Calculated properties

1. Sr4PbSe5 (100) surface (I4/m), 4.9 Å film: HISS+SOC computed E_g 1.12 eV
2. WCu4Al3, (110) film, about 8 Å thick: hybrid DFT (HSE06) computed E_g 0.00 eV
3. MnCo5 (P4/mmm), (110) surface, 5.2 Å film: HSE03 computed E_g 0.00 eV
4. Mn3Ga2Al2, (100)-oriented film, about 8 Å thick (on the ordered crystal's own axes), with Tl for the outermost Al: hybrid DFT (HSE06) computed E_g 0.00 eV
5. Pd2AgCu3 (P4/mmm), (101) surface, 5.7 Å film: hybrid DFT (HSE06) computed E_g 0.00 eV
6. Sr2FeO3 (Immm): hybrid DFT (HSE06) computed E_g 1.60 eV
7. Pd3AuBi2Sb6 (0001) surface (R-3), 3.7 Å film: DFT (r2SCAN) computed E_g 0.00 eV
8. Ga2AlBAs4 (010) surface (Cm), 3.8 Å film: DFT-PBEsol computed E_g 1.47 eV
9. fcc RuH (110) surface, 9.8 Å film: hybrid DFT (HSE06) computed E_g 0.00 eV
10. MgPd2As (Pnma), (001) surface, 14.0 Å film: HSEsol computed E_g 0.00 eV
11. MgCdZnTe3 (Imm2), (010) surface, 8.9 Å film: HISS computed E_g 2.95 eV
12. In5NAs3Sb (R3m), (11-20) surface, 6.3 Å film: SG4 computed E_g 0.48 eV
13. Sr2PtZn (P21/m), (010) surface, 8.8 Å film: HSE12 computed E_g 0.00 eV
14. La2CuAl6Si4 (10-11) surface (R-3m), 3.6 Å film: HSEsol computed E_g 0.00 eV
15. Pd8Au (I4/mmm), (100) surface, 4.1 Å film: hybrid DFT (HSE06) computed E_g 0.00 eV
16. Hf2NbWC4 (C2/m): TASK computed E_g 0.00 eV